r²SCAN predicts that a Ga atom (neighbours O at 1.84, 1.84 and 1.84 Å; H at 1.65 Å; nearest metal Zn at 2.87 Å; 1.65 Å from the defect) at an O vacancy holding one H (charge -1; as H on metal; the missing O was bonded to 1 In, 1 Ga and 1 Zn; nearest metals Ga at 1.8 Å, Zn at 2.1 Å, In at 2.3 Å, Zn at 2.9 Å and Zn at 3.2 Å) in low-density amorphous structure of InGaZnO₄ at 5.24 grams per cubic centimetre (remark: not checked against measurements; a learned potential made the glass; it may ionize in a larger cell; metals trap two of the electrons, and in HSE06 such forms are almost never as stable as charge +1; without the cell's charged background, about 0.2 eV higher per unit of positive charge; with the core hole its sign may differ) has an initial-state Ga 1s core-level binding energy shift relative to the Ga average in the defect-free film of 0.41 eV and a Ga 1s binding energy shift in the initial-state approximation, relative to the same atom without the defect of 0.31 eV.